DFT (LDA) run on orthorhombic SrNi₂Si (Pmmn, #59) finished: density of states within about 0.2 eV of the Fermi energy = 0.405 states/eV per atom
BEEF-vdW run on Ru3CuAl2 (P-3m1), (10-10) surface, 10.9 Å film finished: density of states within about 0.2 eV of the Fermi energy = 0.868 states/eV per atom
HISS run on orthorhombic ScZr₄In (Cmmm, #65) finished: density of states within about 0.2 eV of the Fermi energy = 0.585 states/eV per atom
vdW-DF-C09 run on rhombohedral Mg₅Y (R32, #155) finished: density of states within about 0.2 eV of the Fermi energy = 0.658 states/eV per atom
WC run on monoclinic SrZnSn₂ (0 1 0) (P2₁/m, #11), 11.3 Å thick film finished: density of states within about 0.2 eV of the Fermi energy = 0.399 states/eV per atom
r2SCAN+rVV10 run on hexagonal YbZnSn (11-20) (P6₃mc, #186), 9.2 Å thick film (remark: doubtful) finished: density of states within about 0.2 eV of the Fermi energy = 1.652 states/eV per atom
DFT (r2SCAN) run on hexagonal Cr₄InAlC₂ (P-6m2, #187) finished: density of states within about 0.2 eV of the Fermi energy = 0.753 states/eV per atom
DFT (r2SCAN) run on monoclinic Pd₈SbTe₂ (1 0 0) (C2/m, #12), 7.1 Å thick film finished: density of states within about 0.2 eV of the Fermi energy = 0.331 states/eV per atom
HSE12s run on tetragonal Zr₂Al₃ (1 1 0) (P4/m, #83), 9.4 Å thick film finished: density of states within about 0.2 eV of the Fermi energy = 0.573 states/eV per atom
r2SCAN+rVV10 run on cubic MgRuCoSi (1 1 0) (F-43m, #216), 12.3 Å thick film finished: density of states within about 0.2 eV of the Fermi energy = 0.659 states/eV per atom
DFT-PBEsol run on cubic CoAgAl₂ (Fm-3m, #225) finished: density of states within about 0.2 eV of the Fermi energy = 0.568 states/eV per atom, mean Fermi velocity ⟨vF⟩ = 5.301 10⁵ m/s, modulus of rigidity (Hill average) = 46.95 GPa, Young's modulus (Voigt–Reuss–Hill average) = 127.4 GPa, second-order elastic constant C11 = 175.3 GPa, second-order elastic constant C12 = 134.8 GPa
DFT-PBEsol run on triclinic Cr₅NiS₈ (1 0 0) (P-1, #2), 10.1 Å thick film (remark: not the ground state) finished: density of states within about 0.2 eV of the Fermi energy = 0.662 states/eV per atom, spin polarisation near the Fermi level = 14.12 %, largest on-site spin moment = 2.252 Bohr magnetons
WC run on rhombohedral SrAu₂Cu (11-20) (R-3m, #166), 11.1 Å thick film finished: density of states within about 0.2 eV of the Fermi energy = 0.297 states/eV per atom
DFT-PBEsol run on Ti3Te4 (C2/m), (110) surface, 3.6 Å film finished: density of states within about 0.2 eV of the Fermi energy = 1.909 states/eV per atom
DFT (r2SCAN) run on orthorhombic PtAg₂Cu₃ (Pmmm, #47) finished: density of states within about 0.2 eV of the Fermi energy = 0.289 states/eV per atom
hybrid DFT (HSE06) run on tetragonal RuRhPt₂Al₄ (1 1 0) (P4mm, #99), 4.3 Å thick film (remark: doubtful) finished: density of states within about 0.2 eV of the Fermi energy = 0.376 states/eV per atom